Calculated properties

crystal, space group, functional, "calculated direct gap Eg,dir [eV]"
Al3BP4, Pmm2, M05, 2.620